C1 Ca1 F1 Fr1 O3 (space group P-62m) by DFT-r2SCAN → computed bandgap 4.98 eV
C4H3N3 (space group Pc) by r²SCAN+rVV10 → computed bandgap 4.54 eV
cubic perovskite SZO by GW (G0W0@r²SCAN) → computed bandgap 5.49 eV
RbNbSi3O9 (space group P-6c2) by DFT-HSE06 → computed bandgap 5.14 eV
spinel cobalt rhodite by DFT-HSE06 → computed bandgap 2.72 eV
Cs3 F2 O5 Pa2 (space group I4/mmm) by DFT-HSE06 → computed bandgap 0.64 eV
barium hafnium titanium oxide Ba3Hf2TiO9 (space group P-3m1) by DFT-HSE06 → computed bandgap 4.21 eV
dysprosium platinum fluoride DyPtF7 (space group P2_1/c) by DFT-HSE06 (remark: 4f levels left out) → computed bandgap 4.63 eV